Computed values

FePt3 (No. 194), neutral interstitial hydrogen (H_i), supercell of 24 atoms / HSE / DOS within ~0.4 eV of EF: 0.345 states/eV per atom / electron spin polarization in an energy window around EF: -33.56 % / total spin moment ms of the cell: 31.38 μB / largest on-site spin moment: 3.837 μB